Relaxed structures from a DFT study of an O vacancy near the interface of HfSiO4 on Si(001)

They can include metastable forms and reference structures, such as a clean host or a free molecule. Learned potentials proposed many of the starting structures, and made any amorphous part.

A periodic cell (H4Hf19O87Si123, charge +1, net moment 1 μB), relaxed in r2SCAN:
233
Lattice="10.8885 0 0 0 10.8885 0 -1.2979 0.0441 32.6726" pbc="T T T"
O 1.208 3.944 0.05
O 9.24 1.415 0.118
O 3.596 6.798 0.076
Si 4.831 5.759 0.443
Si 5.635 10.229 0.431
Si 0.222 5.198 0.482
Si 8.09 2.472 0.625
Si 7.438 8.634 0.616
Si 10.344 0.334 0.675
Si 2.278 2.888 0.747
Si 2.549 7.904 0.722
Si 9.31 4.152 1.738
Si 6.478 1.215 1.769
Si 6.458 6.861 1.792
Si 3.84 9.521 1.834
Si 3.847 4.141 1.908
Si 9.191 9.558 1.878
Si 1.038 1.403 2.029
Si 1.099 6.712 2.061
Si 7.888 5.476 3.093
Si 5.192 2.671 3.151
Si 10.56 8.164 3.223
Si 2.467 10.878 3.218
Si 7.857 0.008 3.281
Si 10.578 2.826 3.289
Si 5.124 8.142 3.27
Si 2.508 5.421 3.387
Si 6.564 4.073 4.501
Si 3.807 1.371 4.574
Si 9.226 1.408 4.604
Si 9.196 6.805 4.567
Si 1.086 9.516 4.567
Si 6.5 9.518 4.62
Si 1.081 4.088 4.681
Si 3.827 6.82 4.695
Si 10.619 0.021 5.92
Si 5.221 5.419 5.943
Si 5.149 0.012 5.959
Si 2.446 2.698 5.981
Si 7.883 2.757 5.957
Si 10.583 5.477 5.962
Si 2.43 8.188 5.987
Si 7.866 8.156 5.966
Si 1.08 1.345 7.34
Si 6.523 1.38 7.302
Si 3.826 4.083 7.299
Si 9.247 4.102 7.337
Si 1.062 6.824 7.324
Si 3.796 9.548 7.346
Si 9.255 9.54 7.282
Si 6.536 6.787 7.35
Si 2.453 5.453 8.646
Si 7.89 10.895 8.644
Si -0.277 2.729 8.69
Si 5.179 2.737 8.668
Si 7.901 5.447 8.723
Si -0.285 8.194 8.668
Si 5.161 8.166 8.695
Si 2.44 10.895 8.719
Si 3.834 1.388 10.034
Si 9.223 1.359 10.032
Si 1.116 4.099 10.03
Si 9.266 6.84 10.049
Si 6.552 9.537 10.039
Si 6.519 4.08 10.066
Si 3.784 6.802 10.05
Si 1.07 9.517 10.061
Si 5.194 0.027 11.388
Si 7.86 2.695 11.423
Si 2.505 2.762 11.393
Si -0.239 5.482 11.378
Si 5.158 5.456 11.414
Si 2.428 8.155 11.431
Si 7.904 8.181 11.426
Si -0.309 10.884 11.385
Si 1.113 1.363 12.645
Si 9.26 4.111 12.668
Si 3.835 9.546 12.719
Si 6.5 1.348 12.848
Si 3.843 4.105 12.831
Si 1.082 6.801 12.835
Si 6.521 6.816 12.77
Si 9.249 9.544 12.814
Si -0.213 2.757 13.934
Si 2.441 10.901 14.023
Si 7.89 5.404 14.066
Si 5.181 8.23 14.124
Si 5.166 2.733 14.249
Si 2.486 5.466 14.203
Si -0.301 8.167 14.194
Si 7.866 10.862 14.209
Si 9.341 1.443 15.296
Si 1.066 4.047 15.428
Si 3.667 1.363 15.505
Si 9.129 6.816 15.485
Si 3.889 6.851 15.542
Si 1.168 9.542 15.462
Si 6.621 4.072 15.575
Si 6.53 9.479 15.659
Si -0.113 0.204 16.634
Si -0.458 5.298 16.658
Si 5.659 5.875 16.721
Si 8.374 2.972 16.776
Si 4.898 10.751 16.79
Si 2.024 2.454 16.879
Si 7.337 7.564 16.89
Si 2.765 8.459 16.856
O 9.388 4.184 17.284
O 0.903 1.299 17.414
O 3.863 9.607 17.565
H 9.981 10.363 17.653
O 0.359 6.121 17.81
O 5.388 0.783 18.062
O 8.185 2.041 18.081
H 5.283 5.538 18.115
O 2.382 3.024 18.358
O 2.204 8.067 18.361
O 7.609 7.625 18.52
Hf 0.622 7.161 19.417
Si 4.772 1.027 19.523
O 3.144 0.667 19.574
O -0.313 0.5 19.837
O 9.944 8.582 19.788
Hf 3.219 9.444 19.843
Hf 8.839 1.782 19.913
Hf 1.5 2.134 19.94
O 5.084 2.501 20.062
O 9.772 5.941 20.072
O -0.128 3.324 20.168
O 4.26 5.111 20.166
O 1.296 9.294 20.261
O 7.49 0.501 20.366
O 8.295 3.662 20.449
Hf 8.214 7.392 20.373
O 4.153 7.819 20.414
O 5.197 10.599 20.448
Si -0.205 9.89 20.485
O 1.945 6.385 20.643
Si 9.674 4.428 20.75
Si 4.245 3.649 20.87
Si 3.555 6.377 20.892
O 2.719 3.191 21.041
O 7.634 9.127 21.312
Si 6.584 10.45 21.447
O 6.861 6.446 21.618
O 1.435 1.029 21.897
O 3.164 9.84 22.043
O 9.426 1.674 22.067
O -0.543 9.913 22.062
O 5.057 3.868 22.283
O 9.839 4.748 22.341
O 9.213 7.402 22.364
O 3.997 6.373 22.473
O 5.741 9.392 22.616
Si 2.732 0.398 22.707
O 6.832 0.788 22.672
O 3.965 1.393 22.842
Si 8.18 1.7 23.098
Hf 6.083 5.446 23.237
Si 9.482 6.05 23.247
Hf 7.368 8.154 23.231
Hf -0.087 0.395 23.313
Hf 4.075 8.317 23.266
O 7.389 3.05 23.464
Hf 5.466 2.359 23.741
O 2.08 7.926 23.91
O 7.998 5.982 23.968
O 1.931 0.079 24.103
O 5.698 7.239 24.057
O -0.137 6.257 24.215
O 9.005 1.002 24.323
O 7.841 9.315 24.655
Si 1.255 6.818 24.809
O -0.181 10.027 24.941
O 5.51 4.182 25.013
O 5.585 1.039 25.132
O 2.28 5.581 25.124
O 3.979 9.234 25.13
Hf 1.774 9.448 25.724
Hf 8.939 10.375 25.848
O 0.976 7.698 26.134
Si 2.334 4.399 26.241
Si 5.87 0.972 26.694
Si 4.523 9.173 26.679
O 7.456 0.703 26.959
O -1.048 1.183 26.955
O 5.589 8.001 26.995
Hf 5.615 4.311 27.118
O 0.915 4.416 27.051
O 1.226 10.673 27.174
O 5.507 2.403 27.304
O 5.139 10.551 27.254
O 3.517 4.588 27.37
O 8.98 9.15 27.385
O 3.117 9.052 27.451
O 7.533 4.601 27.69
Si 0.22 0.783 27.826
O 1.108 2.037 28.41
O 5.179 6.032 28.61
Si 5.78 7.544 28.573
Hf 8.403 1.089 28.73
O 9.482 3.154 28.927
Hf 0.509 4.084 28.888
O 7.367 7.639 28.932
Si 8.457 8.858 28.886
O 3.49 0.838 29.044
Si 8.54 4.545 28.968
O -1.033 5.562 29.087
O -0.576 0.264 29.169
O 5.135 3.716 29.549
O 4.871 8.463 29.522
O 7.832 10.231 29.457
Si 2.288 1.7 29.602
Hf 3.642 5.026 29.722
O 1.544 5.702 29.707
Hf 3.382 9.761 29.655
O 7.086 2.018 29.774
O -1.102 8.484 29.803
O 2.372 3.312 29.922
O 1.642 8.822 29.911
O 7.599 4.516 30.293
Si 6.45 3.343 30.422
Hf 0.091 6.983 30.446
O 1.545 0.708 30.649
Hf 0.214 10.093 30.744
O 3.883 10.249 31.534
O 3.979 5.379 31.587
O -1.044 6.081 31.747
H 6.563 8.275 31.918
O 6.061 3.144 31.968
O 0.4 8.384 32.04
O -1.058 10.762 32.031
H 1.698 2.236 32.335

A periodic cell (H4Hf19O87Si123, charge +2), relaxed in r2SCAN:
233
Lattice="10.8885 0 0 0 10.8885 0 -1.2979 0.0441 32.6726" pbc="T T T"
O 1.23 3.941 0.019
O 9.248 1.411 0.104
O 3.603 6.789 0.065
Si 5.646 10.223 0.427
Si 0.238 5.186 0.485
Si 4.834 5.762 0.499
Si 8.097 2.462 0.624
Si 7.446 8.627 0.614
Si 10.35 0.331 0.671
Si 2.291 2.885 0.745
Si 2.567 7.899 0.737
Si 9.319 4.146 1.732
Si 6.485 1.209 1.769
Si 6.472 6.866 1.813
Si 3.856 9.52 1.838
Si 3.846 4.132 1.93
Si 9.201 9.552 1.874
Si 1.048 1.399 2.023
Si 1.109 6.705 2.064
Si 7.902 5.469 3.1
Si 5.203 2.663 3.16
Si 10.569 8.159 3.224
Si 2.476 10.875 3.219
Si 10.587 2.82 3.286
Si 5.135 8.146 3.284
Si 7.868 10.891 3.28
Si 2.513 5.419 3.402
Si 6.576 4.067 4.506
Si 3.816 1.365 4.58
Si 9.236 1.403 4.605
Si 9.207 6.801 4.572
Si 1.097 9.511 4.569
Si 6.513 9.518 4.628
Si 1.085 4.081 4.687
Si 3.837 6.819 4.704
Si 10.629 0.016 5.921
Si 5.232 5.415 5.948
Si 5.159 0.009 5.966
Si 2.455 2.694 5.985
Si 7.895 2.752 5.96
Si 10.591 5.472 5.969
Si 2.439 8.185 5.994
Si 7.877 8.151 5.97
Si 1.09 1.341 7.344
Si 6.534 1.376 7.307
Si 3.836 4.078 7.303
Si 9.257 4.097 7.343
Si 1.073 6.818 7.329
Si 9.266 9.536 7.285
Si 6.548 6.783 7.355
Si 3.807 9.544 7.353
Si 7.9 10.89 8.648
Si -0.266 2.725 8.696
Si 5.189 2.733 8.671
Si 2.463 5.446 8.651
Si 7.912 5.443 8.727
Si -0.274 8.189 8.671
Si 5.173 8.161 8.701
Si 2.45 10.891 8.723
Si 3.847 1.383 10.038
Si 9.234 1.354 10.036
Si 1.128 4.092 10.039
Si 6.564 9.532 10.046
Si 6.53 4.075 10.068
Si 3.794 6.796 10.054
Si 9.278 6.836 10.053
Si 1.08 9.513 10.063
Si 5.204 0.022 11.393
Si 7.871 2.691 11.425
Si 2.517 2.751 11.401
Si 5.169 5.45 11.417
Si -0.226 5.479 11.383
Si 2.438 8.151 11.432
Si 7.919 8.177 11.432
Si -0.298 10.879 11.388
Si 1.125 1.349 12.655
Si 9.272 4.106 12.669
Si 3.841 9.541 12.723
Si 3.856 4.098 12.835
Si 1.094 6.801 12.842
Si 6.533 6.81 12.768
Si 9.266 9.54 12.822
Si 6.513 1.344 12.85
Si -0.198 2.754 13.934
Si 2.445 10.881 14.041
Si 7.901 5.399 14.064
Si 5.192 8.225 14.119
Si 2.499 5.462 14.203
Si -0.283 8.168 14.209
Si 7.882 10.862 14.212
Si 5.177 2.724 14.253
Si 9.362 1.441 15.299
Si 1.077 4.048 15.427
Si 3.671 1.354 15.508
Si 3.908 6.842 15.54
Si 9.138 6.814 15.482
Si 1.185 9.525 15.51
Si 6.635 4.066 15.572
Si 6.537 9.478 15.649
Si -0.096 0.211 16.655
Si -0.449 5.3 16.654
Si 5.676 5.866 16.719
Si 8.392 2.977 16.767
Si 4.906 10.742 16.786
Si 2.037 2.461 16.88
Si 7.34 7.566 16.872
Si 2.803 8.425 16.892
O 9.404 4.185 17.293
O 0.913 1.314 17.446
O 3.888 9.596 17.6
H 9.981 10.382 17.67
O 0.371 6.136 17.805
O 5.397 0.79 18.049
O 8.193 2.045 18.074
H 5.302 5.543 18.119
O 2.4 3.038 18.36
O 2.321 7.986 18.427
O 7.598 7.644 18.509
Hf 0.633 7.158 19.414
Si 4.772 1.036 19.5
O 3.144 0.669 19.573
O -0.307 0.509 19.836
O 9.953 8.579 19.77
Hf 8.846 1.794 19.895
Hf 1.5 2.14 19.916
Hf 3.234 9.457 19.851
O 5.083 2.514 20.031
O 9.765 5.947 20.057
O -0.128 3.331 20.155
O 4.23 5.144 20.194
O 1.305 9.313 20.209
Hf 8.212 7.404 20.345
O 7.492 0.518 20.351
O 8.292 3.664 20.449
O 5.201 10.605 20.429
Si -0.2 9.893 20.458
Si 9.672 4.434 20.731
O 1.878 6.343 20.71
O 4.04 7.857 20.739
Si 4.249 3.653 20.852
O 2.728 3.188 21.034
Si 3.474 6.328 20.999
O 7.637 9.143 21.293
Si 6.593 10.469 21.423
O 6.831 6.47 21.598
O 1.418 1.07 21.924
O -0.517 9.888 22.041
O 3.156 9.923 22.04
O 9.449 1.658 22.064
O 5.101 3.853 22.25
O 9.83 4.754 22.327
O 9.189 7.41 22.339
O 3.947 6.253 22.573
O 5.747 9.428 22.599
Si 2.725 0.455 22.726
O 6.844 0.809 22.657
O 3.947 1.455 22.89
Si 8.208 1.696 23.095
Hf 4.074 8.315 23.135
Hf 6.051 5.47 23.202
Si 9.435 6.053 23.21
Hf 7.356 8.175 23.207
Hf -0.086 0.369 23.296
O 7.441 3.048 23.488
Hf 5.515 2.364 23.72
O 2.041 7.94 23.762
O 7.967 5.993 23.949
O 5.675 7.275 24.006
O 1.925 0.105 24.126
O -0.191 6.292 24.19
O 9.021 0.97 24.317
Si 1.232 6.853 24.647
O 7.831 9.303 24.664
O -0.173 9.962 24.934
O 5.525 4.184 25.012
O 2.21 5.509 24.961
O 5.607 1.045 25.117
O 3.938 9.199 25.076
Hf 1.793 9.453 25.698
Hf 8.948 10.353 25.838
O 1.138 7.587 26.085
Si 2.208 4.964 26.436
Si 4.515 9.152 26.621
Si 5.874 0.962 26.678
O -1.042 1.174 26.95
O 7.457 0.696 26.964
O 5.564 7.965 26.959
Hf 5.664 4.3 27.096
O 0.857 4.495 27.073
O 1.248 10.688 27.138
O 5.143 10.525 27.203
O 5.482 2.398 27.285
O 3.499 4.663 27.265
O 3.116 9.046 27.414
O 9.004 9.136 27.386
O 7.566 4.558 27.672
Si 0.233 0.778 27.811
O 1.121 2.048 28.39
Si 5.776 7.524 28.539
O 5.178 6.002 28.59
Hf 8.412 1.052 28.731
O 7.365 7.619 28.891
Si 8.468 8.83 28.88
O 3.504 0.832 29.02
O 9.504 3.129 28.959
Hf 0.504 4.058 28.971
Si 8.553 4.519 28.973
O -1.018 5.529 29.099
O -0.549 0.245 29.153
O 5.126 3.7 29.542
O 4.863 8.428 29.497
O 7.841 10.201 29.456
Si 2.308 1.693 29.588
O 7.083 2.005 29.737
O 1.568 5.691 29.697
Hf 3.4 9.753 29.653
Hf 3.677 5.029 29.807
O -1.095 8.458 29.806
O 2.386 3.309 29.919
O 1.655 8.818 29.901
O 7.589 4.5 30.277
Si 6.449 3.316 30.414
Hf 0.119 7 30.478
O 1.558 0.715 30.635
Hf 0.23 10.098 30.752
O 3.894 10.238 31.519
O 4.013 5.362 31.64
O -1.021 6.077 31.744
H 6.564 8.255 31.915
O 6.063 3.117 31.953
O 0.421 8.392 32.044
O -1.055 10.77 32.011
H 1.726 2.241 32.337

A periodic cell (H4Hf19O87Si123, charge +2), relaxed in r2SCAN:
233
Lattice="10.8885 0 0 0 10.8885 0 -1.2979 0.0441 32.6726" pbc="T T T"
O 1.2 3.929 0.033
O 3.599 6.781 0.045
O 9.227 1.413 0.07
Si 4.833 5.741 0.412
Si 5.626 10.218 0.405
Si 0.223 5.194 0.451
Si 10.332 0.341 0.65
Si 8.063 2.468 0.553
Si 7.434 8.628 0.59
Si 2.269 2.871 0.724
Si 2.556 7.886 0.706
Si 6.471 1.212 1.733
Si 9.291 4.147 1.683
Si 6.452 6.856 1.766
Si 3.837 9.51 1.817
Si 3.841 4.128 1.881
Si 9.184 9.558 1.851
Si 1.023 1.401 2.016
Si 1.098 6.701 2.042
Si 5.191 2.665 3.127
Si 7.884 5.47 3.064
Si 10.559 8.163 3.197
Si 2.459 10.871 3.197
Si 7.851 0.011 3.254
Si 10.557 2.831 3.259
Si 5.122 8.136 3.252
Si 2.507 5.41 3.366
Si 3.802 1.367 4.549
Si 6.561 4.07 4.475
Si 9.193 6.802 4.538
Si 1.08 9.511 4.548
Si 9.218 1.409 4.58
Si 6.498 9.517 4.594
Si 1.07 4.085 4.655
Si 3.823 6.814 4.674
Si 5.145 0.011 5.944
Si 10.613 0.021 5.904
Si 7.877 2.758 5.943
Si 5.22 5.416 5.929
Si 10.579 5.479 5.946
Si 7.865 8.156 5.946
Si 2.441 2.696 5.961
Si 2.426 8.185 5.974
Si 1.077 1.345 7.32
Si 6.518 1.38 7.285
Si 3.822 4.081 7.28
Si 9.244 4.104 7.319
Si 1.059 6.824 7.309
Si 6.535 6.788 7.329
Si 3.794 9.548 7.328
Si 9.251 9.54 7.264
Si 2.452 5.453 8.642
Si 7.886 10.895 8.639
Si -0.278 2.732 8.684
Si 5.174 2.739 8.664
Si 7.899 5.451 8.716
Si -0.287 8.197 8.663
Si 5.162 8.168 8.689
Si 2.437 10.897 8.712
Si 3.83 1.389 10.026
Si 9.222 1.362 10.019
Si 1.116 4.099 10.023
Si 3.785 6.806 10.039
Si 9.263 6.844 10.041
Si 6.549 9.539 10.032
Si 6.518 4.084 10.055
Si 1.071 9.52 10.051
Si 5.188 0.03 11.395
Si 7.861 2.699 11.423
Si 2.505 2.765 11.406
Si -0.237 5.487 11.379
Si 5.159 5.462 11.419
Si 2.431 8.161 11.434
Si 7.904 8.186 11.434
Si -0.309 10.89 11.387
Si 1.114 1.36 12.651
Si 9.261 4.116 12.663
Si 3.832 9.551 12.726
Si 6.496 1.355 12.843
Si 3.848 4.114 12.835
Si 1.087 6.805 12.832
Si 6.517 6.825 12.774
Si 9.252 9.552 12.814
Si -0.208 2.77 13.951
Si 7.892 5.406 14.075
Si 5.18 8.242 14.147
Si 2.433 10.898 14.054
Si 2.493 5.48 14.219
Si -0.289 8.176 14.198
Si 7.862 10.873 14.213
Si 5.169 2.739 14.263
Si 9.336 1.452 15.291
Si 1.078 4.06 15.438
Si 3.66 1.38 15.511
Si 9.134 6.83 15.469
Si 1.169 9.529 15.498
Si 6.629 4.077 15.587
Si 3.887 6.869 15.568
Si 6.532 9.499 15.67
Si -0.133 0.202 16.637
Si -0.437 5.336 16.669
Si 5.66 5.879 16.733
Si 8.404 2.991 16.799
Si 4.895 10.781 16.812
Si 2.012 2.459 16.916
Si 7.346 7.569 16.887
Si 2.784 8.474 16.931
O 9.407 4.22 17.274
O 0.895 1.293 17.374
O 3.881 9.635 17.586
H 9.959 10.381 17.668
O 0.383 6.178 17.798
O 5.364 0.861 18.052
O 8.253 2.057 18.093
H 5.284 5.545 18.131
O 2.355 3.016 18.395
O 2.272 8.07 18.448
O 7.639 7.613 18.501
Si 4.785 1.044 19.54
Hf 0.652 7.147 19.462
O 3.151 0.696 19.617
O 9.992 8.57 19.792
O -0.276 0.499 19.877
Hf 8.854 1.765 19.954
Hf 1.526 2.156 20.04
Hf 3.234 9.493 19.973
O 9.815 5.92 20.072
O 7.499 0.443 20.22
O 5.121 2.484 20.151
O -0.108 3.319 20.215
O 4.316 5.104 20.298
O 8.301 3.666 20.436
Hf 8.239 7.355 20.365
O 1.32 9.288 20.362
O 5.208 10.568 20.395
Si -0.195 9.883 20.524
O 1.932 6.298 20.692
O 4.042 7.847 20.71
Si 9.679 4.416 20.769
Si 4.309 3.625 20.999
Si 3.52 6.316 21.028
O 2.769 3.193 21.113
O 7.68 9.094 21.238
Si 6.638 10.409 21.359
O 6.858 6.462 21.596
O 1.428 1.102 21.993
O 9.348 1.705 22.119
O -0.57 9.933 22.088
O 3.212 10.01 22.125
O 9.229 7.388 22.34
O 5.086 3.819 22.428
O 9.818 4.734 22.358
O 5.761 9.334 22.517
O 6.938 0.609 22.568
O 3.975 6.286 22.602
Si 2.726 0.518 22.855
Si 8.071 1.614 23.144
O 3.872 1.571 23.179
Hf 6.057 5.501 23.244
Si 9.473 6.048 23.247
Hf 7.38 8.176 23.192
Hf 4.091 8.327 23.209
Hf -0.13 0.415 23.348
O 7.231 2.909 23.631
O 2.059 7.934 23.858
O 7.988 5.992 23.954
O 5.706 7.309 24.037
O 1.867 0.111 24.189
Hf 5.312 2.552 24.192
O -0.144 6.252 24.212
O 8.969 0.959 24.355
O 7.851 9.243 24.688
Si 1.258 6.822 24.766
O 5.847 0.794 24.91
O -0.202 9.996 24.957
O 5.494 4.505 25.089
O 2.285 5.578 25.09
O 3.94 9.218 25.105
Hf 1.758 9.438 25.721
Hf 8.927 10.337 25.847
O 1 7.67 26.117
Si 2.348 4.42 26.218
Si 5.923 0.908 26.496
Si 4.514 9.182 26.64
O 5.43 2.449 26.718
O 7.449 0.702 26.984
O -1.047 1.161 26.966
O 0.92 4.374 27.009
O 5.608 8.046 27
O 5.089 10.606 27.149
Hf 5.618 4.396 27.154
O 1.22 10.62 27.217
O 3.501 4.621 27.38
O 8.974 9.158 27.426
O 3.133 9.045 27.457
O 7.538 4.586 27.695
Si 0.22 0.757 27.831
O 1.118 2.017 28.397
O 5.167 6.069 28.61
Si 5.777 7.584 28.576
Hf 8.412 1.058 28.726
O 9.492 3.14 28.931
Hf 0.516 4.061 28.854
Si 8.451 8.855 28.918
O 3.529 0.843 29.022
Si 8.557 4.532 28.97
O 7.36 7.638 28.956
O -1.018 5.548 29.073
O -0.569 0.26 29.187
O 5.153 3.704 29.386
O 4.875 8.5 29.53
O 7.832 10.224 29.504
Si 2.311 1.685 29.573
Hf 3.357 9.761 29.626
O 7.043 2.016 29.671
Hf 3.619 5.025 29.691
O 1.565 5.685 29.665
O -1.103 8.472 29.824
O 2.389 3.296 29.905
O 1.628 8.774 29.905
Si 6.428 3.331 30.343
O 7.591 4.496 30.28
Hf 0.12 6.986 30.42
O 1.587 0.661 30.607
Hf 0.221 10.077 30.741
O 3.866 10.237 31.518
O 3.989 5.347 31.559
O -1.02 6.075 31.721
O 6.016 3.103 31.881
H 6.564 8.264 31.896
O 0.399 8.377 32.04
O -1.038 10.769 32.028
H 1.678 2.208 32.312

A periodic cell (H4Hf19O87Si123, charge +2), relaxed in r2SCAN:
233
Lattice="10.8885 0 0 0 10.8885 0 -1.2979 0.0441 32.6726" pbc="T T T"
O 9.245 1.444 0.139
O 1.196 3.936 0.062
O 3.6 6.829 0.069
Si 0.258 5.24 0.414
Si 4.828 5.777 0.399
Si 5.625 10.256 0.428
Si 8.107 2.525 0.609
Si 7.434 8.662 0.594
Si 10.35 0.361 0.673
Si 2.28 2.884 0.718
Si 2.549 7.938 0.696
Si 6.482 1.255 1.737
Si 9.335 4.201 1.707
Si 6.452 6.882 1.761
Si 3.842 9.536 1.837
Si 3.844 4.157 1.871
Si 9.185 9.58 1.858
Si 1.042 1.423 2.03
Si 1.104 6.737 2.033
Si 5.19 2.695 3.126
Si 7.887 5.502 3.064
Si 10.556 8.182 3.197
Si 2.466 10.892 3.213
Si 7.851 0.039 3.255
Si 10.577 2.863 3.269
Si 5.126 8.157 3.257
Si 2.504 5.434 3.356
Si 3.808 1.393 4.549
Si 6.564 4.094 4.466
Si 9.191 6.825 4.538
Si 1.077 9.53 4.543
Si 9.223 1.434 4.571
Si 6.501 9.539 4.59
Si 1.083 4.11 4.66
Si 3.823 6.83 4.666
Si 5.144 0.031 5.944
Si 10.609 0.038 5.901
Si 7.873 2.778 5.937
Si 5.218 5.433 5.926
Si 10.572 5.498 5.946
Si 7.862 8.177 5.949
Si 2.445 2.716 5.967
Si 2.421 8.201 5.966
Si 1.074 1.359 7.31
Si 6.518 1.395 7.277
Si 3.825 4.097 7.277
Si 9.238 4.118 7.309
Si 1.055 6.841 7.297
Si 6.531 6.803 7.32
Si 3.788 9.562 7.314
Si 9.25 9.556 7.258
Si 7.88 0.019 8.634
Si 2.443 5.47 8.632
Si 2.429 0.018 8.706
Si -0.287 2.741 8.675
Si 5.169 2.75 8.664
Si 7.888 5.461 8.713
Si -0.295 8.208 8.661
Si 5.15 8.181 8.68
Si 3.822 1.395 10.014
Si 9.216 1.37 10.008
Si 1.105 4.112 9.999
Si 6.51 4.091 10.05
Si 3.774 6.819 10.024
Si 9.251 6.851 10.028
Si 1.068 9.524 10.041
Si 6.537 9.548 10.013
Si 5.177 0.033 11.387
Si 7.85 2.698 11.419
Si 2.489 2.782 11.389
Si -0.252 5.486 11.368
Si 5.139 5.471 11.41
Si 2.423 8.167 11.434
Si 7.88 8.188 11.421
Si -0.32 10.891 11.379
Si 1.104 1.371 12.62
Si 9.245 4.117 12.648
Si 3.832 9.553 12.718
Si 6.484 1.353 12.832
Si 3.829 4.121 12.819
Si 1.073 6.798 12.812
Si 6.487 6.836 12.759
Si 9.227 9.549 12.787
Si -0.235 2.755 13.946
Si 2.437 0.042 14.028
Si 7.855 5.398 14.056
Si 5.152 2.746 14.247
Si 2.471 5.478 14.218
Si -0.321 8.165 14.165
Si 5.162 8.242 14.167
Si 7.838 10.856 14.207
Si 9.304 1.432 15.278
Si 1.065 4.03 15.412
Si 9.086 6.825 15.428
Si 1.142 9.549 15.394
Si 3.67 1.393 15.505
Si 6.602 4.073 15.577
Si 3.846 6.871 15.572
Si 6.526 9.495 15.687
Si -0.156 0.17 16.6
Si -0.49 5.301 16.606
Si 5.615 5.862 16.736
Si 8.364 2.947 16.817
Si 4.895 10.801 16.849
Si 1.995 2.431 16.92
Si 7.323 7.535 16.917
Si 2.721 8.541 16.861
O 9.371 4.187 17.231
O 0.884 1.252 17.312
O 3.847 9.649 17.488
H 9.959 10.319 17.625
O 0.329 6.189 17.669
O 5.346 0.824 18.132
O 8.218 2.012 18.101
H 5.242 5.49 18.123
O 2.034 8.248 18.303
O 2.343 2.952 18.397
O 7.634 7.534 18.512
Hf 0.581 7.161 19.34
O 3.14 0.639 19.639
Si 4.773 1 19.637
O -0.3 0.432 19.848
O 9.914 8.56 19.775
Hf 8.841 1.697 19.988
O 9.811 5.874 20.006
Hf 3.19 9.437 20.033
Hf 1.51 2.098 20.066
O 4.146 7.739 20.062
O -0.117 3.255 20.167
O 7.494 0.377 20.317
O 5.078 2.44 20.275
O 4.355 5.042 20.282
O 1.962 6.23 20.303
O 8.32 3.62 20.432
Hf 8.243 7.283 20.401
O 1.263 9.176 20.425
Si -0.237 9.827 20.539
O 5.186 10.539 20.504
Si 9.701 4.38 20.731
Si 3.528 6.374 20.733
O 2.7 3.189 21.133
Si 4.247 3.624 21.056
O 7.591 8.981 21.291
Si 6.614 10.356 21.476
O 7.054 6.202 21.664
O 1.365 0.941 21.928
O 9.326 1.639 22.105
O 3.18 9.814 22.126
O -0.664 9.894 22.087
O 9.936 4.724 22.303
O 3.615 6.606 22.306
O 9.303 7.353 22.346
O 4.889 3.886 22.558
O 5.729 9.235 22.624
O 6.895 0.581 22.674
Si 2.634 0.328 22.804
O 3.711 1.466 23.057
Si 8.02 1.669 23.131
Si 9.674 6.033 23.235
Hf 7.35 7.993 23.222
Hf 6.588 5.018 23.347
Hf -0.212 0.36 23.358
O 7.405 3.14 23.362
Hf 4.147 8.174 23.384
O 5.741 6.953 23.921
O 2.091 7.979 24.047
O 8.26 5.928 24.074
O 0.068 6.167 24.177
O 1.803 10.898 24.167
Hf 4.462 2.814 24.305
O 8.897 0.984 24.36
O 7.798 9.153 24.671
Si 1.382 6.766 24.89
O 5.581 1.418 25.025
O -0.267 9.964 24.97
O 5.608 4.393 25.174
O 2.495 5.613 25.16
O 3.962 9.222 25.186
Hf 1.725 9.382 25.767
Hf 8.841 10.304 25.82
Si 2.635 4.256 26.098
O 0.999 7.606 26.227
Si 5.893 1.144 26.572
Si 4.529 9.304 26.706
O 1.136 4.212 26.843
O 7.424 0.692 26.883
O -1.068 1.155 26.936
O 5.672 8.224 27.09
O 5.028 10.784 27.057
Hf 5.717 4.463 27.247
O 5.659 2.53 27.331
O 1.149 10.56 27.265
O 3.6 4.593 27.445
O 8.955 9.15 27.412
O 3.163 9.114 27.54
O 7.633 4.774 27.731
Si 0.185 0.762 27.825
O 1.133 1.998 28.359
O 5.164 6.181 28.63
Si 5.788 7.683 28.641
Hf 8.384 1.119 28.658
Hf 0.626 4.103 28.677
O 9.583 3.238 28.823
Si 8.45 8.901 28.917
O 3.546 0.848 29.044
Si 8.674 4.632 28.961
O -0.895 5.643 29.012
O 7.365 7.689 29.04
O -0.626 0.338 29.199
O 7.815 10.289 29.447
Si 2.309 1.696 29.544
O 5.289 3.856 29.531
O 1.631 5.724 29.588
O 4.89 8.592 29.61
Hf 3.666 5.048 29.66
Hf 3.322 9.789 29.658
O 7.194 2.101 29.802
O -1.101 8.528 29.824
O 2.406 3.308 29.853
O 1.593 8.759 29.912
O 7.769 4.577 30.32
Hf 0.188 7.021 30.339
Si 6.579 3.443 30.421
O 1.581 0.651 30.567
Hf 0.178 10.101 30.72
O 3.969 5.385 31.566
O 3.827 10.278 31.567
O -0.927 6.107 31.691
H 6.571 8.3 31.903
O 6.13 3.24 31.956
O 0.4 8.437 32.049
O -1.034 10.801 32.049
H 1.679 2.214 32.303
